Simulation summary

compound, space group, system, method, remark, ⁹¹Zr quadrupole coupling constant CQ [MHz]
HfZrO4, Pc, "Al_Zr-F_O complex, polar orthorhombic phase, Hf and Zr in alternate (001) planes, charge -1, spin 1/2, on the O site with 1 Hf and 2 Zr at a mean 2.11 Å, about C1 symmetry, nucleus: Zr with 6 O at 2.08 to 2.44 Å and 1 F at 2.47 Å, with the most spin", r2SCAN on HSE06 geometries, not checked against measurements, -30.0
monoclinic ZrO2, P21/c, "La on Zr's site next to Ta on Zr's site, charge -1, spin 1/2, about C1 symmetry, nucleus: Zr with 7 O at 2.05 to 2.27 Å, 3.41 Å from the atom with the most spin", DD-PBE0 on HSE06 geometries, not checked against measurements, -23.5